Calculated properties

## (010)-oriented ordered Mg0.5Zn0.5O surface (space group C2/m), 7.6 Å film
DFT (PBEsol) results
ionization potential: 4.88 eV

## GeSi4C4Sn (space group Cm), Al substituting for Si (site 1 of 4), 1 in 12
SevenNet-l3i5 (machine-learned potential) results
substitution energy E_sub: -0.16 eV

## (110)-oriented CoCuAl surface (space group F-43m), 3.9 Å film
DFT (PBE) results
near-Fermi-level density of states (DOS, window half-width ≈ 0.2 eV): 0.970 states/eV per atom
spin polarisation in the vicinity of the Fermi level: -53.80 %
max. atomic spin moment m_s: 0.878 Bohr magnetons

## (100)-oriented TiNiGe surface (space group Pnma), 9.3 Å film
DFT (PBEsol) results
mean nearest-neighbour (NN) spacing: 2.356 Å
z_max − z_min of the slab's atomic positions: 8.365 Å
minimum atomic pair distance r_min: 2.259 Å

## InScGa2Al2N6 (space group Cm)
DFT-LDA results
remark: doubtful: it includes the strain energy of another functional's geometry
excess enthalpy over a mechanical mixture of Cm InGa3Al2N6 and Cm InSc3Al2N6: 13.42 meV per atom

## (110)-oriented fergusonite YNbO4 surface, 14.4 Å film
HSE06@PBE results
computed E_g: 5.49 eV
experiment: bulk YNbO4 (C2/c): band gap 4.1 eV

## TiMoS4 (space group P-6m2)
PBE+D3(BJ) results
near-Fermi-level density of states (DOS, window half-width ≈ 0.4 eV): 0.220 states/eV per atom

## Nb3B2 (space group P4/mbm)
r2SCAN meta-GGA results
near-Fermi-level density of states (DOS, window half-width ≈ 0.4 eV): 0.302 states/eV per atom